Computed values

Calculations on an O atom (bonded to 2 In and 1 Ga at 1.91 to 2.14 Å) in underdense amorphous InGaZnO₄ of density 4.75 g/cm³ (undefected host, quenched structure no. 2) with LAK on r²SCAN geometries (remark: such values missed their lab check; a learned potential made the glass) yield a quadrupole coupling C_Q of ¹⁷O of 3.87 MHz.